Calculations on the initial uptake of (cyclopentadienyl)tris(dimethylamido)hafnium with no inhibitor on Si<sub>0.5</sub>Ge<sub>0.5</sub>(100)-(2×1) surface with one H per dimer atom versus an amorphous SiO<sub>2</sub> surface with 4.1 OH per nm² (10 Pa precursor partial pressure) with transition-state theory on ωB97M-V//r²SCAN+rVV10 (no better than guessing on published processes) (remark: r2SCAN+rVV10 missed its lab check on sticking probabilities; first steps on ideal surfaces, not a film's selectivity; one patch of a glass that a learned potential made; the slab has a lower form; this approach missed its lab check on selectivity) yield a decimal logarithm of the uptake-rate ratio H:SiGe to SiO<sub>2</sub> at 150 °C of -3.7, a decimal logarithm of the uptake-rate ratio H:SiGe to SiO<sub>2</sub> at 250 °C of -4.2 and a decimal logarithm of the uptake-rate ratio H:SiGe to SiO<sub>2</sub> at 350 °C of -4.5.